Calculated properties

Al7Ga2P3As6 [Cm, monoclinic] / GLLB-SC (remark: doubtful) / electron effective mass 0.34 m_e
Mn4Se3Te [Pmm2], -1.2% uniaxial strain along [100] / r²SCANh / highest spin moment of any atom 4.382 μB
Cs2InYBr6 [Fm-3m] / PBE+SOC / frequency of the lowest Γ-point optical mode (negative values denote imaginary frequencies) -28.61 cm⁻¹
titanium mononitride / DFT-PBEsol / elastic stiffness coefficient c44 174.1 GPa / ν_VRH 0.223 / longitudinal acoustic velocity (polycrystalline average) 10.20 km/s / transverse acoustic velocity v_T in polycrystalline form 6.091 km/s / θ_D from the mean sound velocity 954.7 K; vs experimental value: C44 = 170 GPa (cubic), Poisson's ratio = 0.25, longitudinal speed of sound = 9.4 km/s (Brillouin scattering), transverse speed of sound = 5.72 km/s (Brillouin scattering), Debye temperature = 650 K
Zn2GeSiN4 [Pc, monoclinic], +1% strain applied along the [001] axis / DFT-PBEsol / d_max from Ge to its first coordination shell 1.867 Å / avg. transverse strain ε_T -0.240 %
PbCaF4 [R-3m, rhombohedral] / PET-MAD-S 1.6 (machine-learned potential) / elastic stiffness coefficient c44 34.23 GPa / ν_VRH 0.328 / longitudinal acoustic velocity (polycrystalline average) 4.440 km/s / transverse acoustic velocity v_T in polycrystalline form 2.247 km/s / θ_D from the mean sound velocity 300.9 K
MoZrSe4 [P-6m2, hexagonal] / rev-vdW-DF2 / ΔE_f -0.88 eV per atom
Mo3ReS4Se4 [P3m1, trigonal], at 1 GPa / PBE+D3(BJ) / calculated electronic band gap 0.00 eV
Be3CS [P3m1, trigonal], (0001) plane strained biaxially by -1.2% / PBE+D3(BJ) / low-frequency dielectric constant 14.8
Hf5S6Se2Te2 [Cm, monoclinic], +2% strain applied along the [100] axis / PBE+D3(BJ) (remark: doubtful) / density of states within about 0.4 eV of the Fermi energy 0.132 states/eV per atom
carborundum [Cm, monoclinic] / GW (G0W0 from PBE) / calculated smallest direct gap 3.383 eV; vs experimental value: SiC (cubic, F-43m): smallest direct gap = 6.0 eV (300 K)
HfTi3NbN5 [R3m, rhombohedral], ε_biax = +1% in the (0001) plane, all other strains zero / DFT-PBE / mean distance to the closest neighbouring atom 2.172 Å / shortest Hf nearest-neighbour distance 2.223 Å / d_max from Hf to its first coordination shell 2.229 Å